First-principles data

gas-phase ion-pair formation e⁻ + SH(NMe2) → SH⁻ + NMe2⁺ + e⁻
functional: ωB97M-V//ωB97X-D3(BJ)
remark: not checked against measurements; a ground state's spin is unsure; the ion is taken intact, though it has a lower isomer
thermochemical threshold at 0 K: 9.09 eV

the gas-phase dissociative ionization e⁻ + ReO3H → ReO2H⁺ + O + 2 e⁻
functional: ωB97M-V//ωB97X-D3(BJ)
remark: not checked against measurements
thermochemical threshold at 0 K: 15.97 eV

gas-phase dissociative ionization e⁻ + Ta(NtBu)Cl3 → Ta(NtBu)Cl2 + Cl⁺ + 2 e⁻
functional: ωB97M-V//ωB97X-D3(BJ)
remark: not checked against measurements
thermochemical threshold at 0 K: 17.87 eV

reaction SnHCl₂(g) + e⁻ → SnHCl⁻(g) + Cl(g)
functional: PBE0-D3(BJ)//ωB97X-D3(BJ)
remark: not checked against measurements
thermochemical threshold at 0 K: 1.07 eV

SbCl⁺ formation from gas-phase SbHCl (e⁻ + SbHCl → SbCl⁺ + H + 2e⁻)
functional: B2GP-PLYP-D3(BJ)//ωB97X-D3(BJ)
remark: not checked against measurements
thermochemical threshold at 0 K: 10.77 eV

gas-phase dissociative ionization e⁻ + Zr(NMe2)(OH)3 → Zr(OH)3 + NMe2⁺ + 2 e⁻
functional: B2GP-PLYP-D3(BJ)//ωB97X-D3(BJ)
remark: not checked against measurements; a ground state's spin is unsure; the ion is taken intact, though it has a lower isomer
thermochemical threshold at 0 K: 12.55 eV

gas-phase dissociative electron attachment e⁻ + Sn(NHMe)(NEtMe) → Sn(NEtMe)⁻ + NHMe
functional: PBE0-D3(BJ)//ωB97X-D3(BJ)
remark: not checked against measurements
thermochemical threshold at 0 K: 2.05 eV

gas-phase dissociative ionization e⁻ + GaMe2(vinyl) → GaMe(vinyl)⁺ + CH3 + 2 e⁻
functional: ωB97M-V//ωB97X-D3(BJ)
remark: not checked against measurements
thermochemical threshold at 0 K: 9.21 eV

C₂H₃F⁺ formation from gas-phase CH₃CHF (e⁻ + CH₃CHF → C₂H₃F⁺ + H + 2e⁻), parent molecule: 1-fluoroethyl radical
functional: CCSD(T)//ωB97X-D3(BJ)
remark: not checked against measurements
thermochemical threshold at 0 K: 11.80 eV

gas-phase dissociative electron attachment e⁻ + In(allyl)Me → InMe⁻ + allyl
functional: PBE0-D3(BJ)//ωB97X-D3(BJ)
remark: not checked against measurements
thermochemical threshold at 0 K: 0.32 eV

reaction AlH(SH)(g) + e⁻ → AlH⁺(g) + SH(g) + 2e⁻
functional: r²SCAN-D4//ωB97X-D3(BJ)
remark: not checked against measurements
thermochemical threshold at 0 K: 10.94 eV

gas-phase dissociative ionization e⁻ + iBu → C3H6⁺ + CH3 + 2 e⁻, parent molecule: isobutyl radical
functional: r²SCAN-D4//ωB97X-D3(BJ)
remark: not checked against measurements
thermochemical threshold at 0 K: 10.25 eV